DFT results

kesterite Cu2ZnGeTe4(110) surface was studied in r2SCAN+rVV10, where its E_surf equals 0.55 J/m2.
pyrochlore Lu2Ru2O7(110) surface was studied in DFT (r2SCAN), where its E_surf equals 1.55 J/m2.